Calculated properties

## Suzuki phase MgLi6F8
GGA-PBEsol results
V/N: 9 Å³/atom

## Al2AsSb in P3m1, under biaxial strain of -2% in the (0001) plane
GGA-PBEsol results
lattice constant a: 4.093 angstrom
c-axis lattice parameter: 6.959 angstrom
density: 4.123 g/cc
mean nearest-neighbour distance: 2.502 angstrom
minimum first-shell distance around Sb: 2.588 angstrom
distance from antimony to the furthest atom in its first coordination sphere: 2.661 angstrom

## Zn3CdSe3Te in Cm, [010] axis strained uniaxially by -1.2%
GGA-PBEsol results
calculated band gap: 0.2 eV

## ScPb2TaO6 in Amm2
GGA-PBEsol results
V/N: 14 Å³/atom